GGA-PBEsol gives LaMg2Si2 (I4/mmm) an electron-phonon resistivity at 300 K of 18 μΩ cm. optB88-vdW gives ZrVSn (P4/nmm) an E_f of -0.3 eV atom⁻¹. AM05 predicts that CoCu (Amm2) has a DOS near E_F (about ±0.2 eV) of 0.981 states/eV per atom, a DOS spin polarization near E_F of -66.06 % and a largest on-site spin moment of 1.545 μ_B. SevenNet-0 (machine-learned potential) predicts that Ba2MgS2Br2 (I4/mmm) has a mean atomic volume of 31 Å3/atom.